r2SCAN+rVV10 run on Ba-doped tetragonal (P42/nmc) Hf0.5Zr0.5O2 with Ba on 3.12% of cation sites and compensating vacancies on 1.56% of O sites, in-plane lattice fixed to the polar phase's (001) plane at +1% biaxial strain, most stable orientation of this phase, one Zr16Hf15BaO63 special quasirandom structure (remark: the tetragonal cell is distorted, and is tetragonal only on average) finished: crystallographic density = 7.929 g cm⁻³, effective polar optical phonon frequency = 219 cm-1
r2SCAN+rVV10 run on wurtzite AlN with Er on 41.7% of the cation sites, stress-free, one quasi-random Al28Er20N48 cell finished: crystallographic density = 6.375 g cm⁻³, effective polar phonon frequency perpendicular to the c axis = 530 cm-1, effective polar phonon frequency parallel to c = 446 cm-1
r2SCAN+rVV10 run on Al-doped tetragonal (P42/nmc) HfO2 with Al on 18.8% of cation sites and compensating vacancies on 4.69% of O sites, fully relaxed, single Hf26Al6O61 SQS (remark: the tetragonal cell is distorted, and is tetragonal only on average) finished: crystallographic density = 9.311 g cm⁻³, effective polar optical phonon frequency = 278 cm-1
r2SCAN+rVV10 run on In/Ta co-substituted Pca2₁ HfO2 (In on 3.12% of cation sites, Ta on 3.12% of cation sites), fully relaxed, single Hf30InTaO64 SQS finished: crystallographic density = 10.464 g cm⁻³, effective polar optical phonon frequency = 310 cm-1
r2SCAN+rVV10 run on tetragonal (P42/nmc) Hf0.5Zr0.5O2 with Mg on 6.25% of the cation sites and compensating vacancies on 3.12% of the O sites, clamped to the polar phase's (001) plane at 0% biaxial strain, in its own lowest orientation, one quasi-random Hf15Zr15Mg2O62 cell (remark: the tetragonal cell is distorted, and is tetragonal only on average) finished: crystallographic density = 7.923 g cm⁻³, effective polar optical phonon frequency = 238 cm-1
r2SCAN+rVV10 run on In/Nb co-substituted Pca2₁ ZrO2 (In on 12.5% of cation sites, Nb on 12.5% of cation sites), fully relaxed, single Zr24In4Nb4O64 SQS finished: crystallographic density = 6.219 g cm⁻³, effective polar optical phonon frequency = 297 cm-1
r2SCAN+rVV10 run on Mg and Hf co-doped wurtzite Al0.67Sc0.33N (4.17% and 4.17% of cation sites, respectively), fully relaxed, single Al28Sc16Hf2Mg2N48 SQS finished: crystallographic density = 3.755 g cm⁻³, effective polar phonon frequency perpendicular to the c axis = 604 cm-1, effective polar phonon frequency parallel to c = 475 cm-1
r2SCAN+rVV10 run on Gd/Ta co-substituted Pca2₁ HfO2 (Gd on 6.25% of cation sites, Ta on 6.25% of cation sites), fully relaxed, single Hf28Gd2Ta2O64 SQS finished: crystallographic density = 10.402 g cm⁻³, effective polar optical phonon frequency = 304 cm-1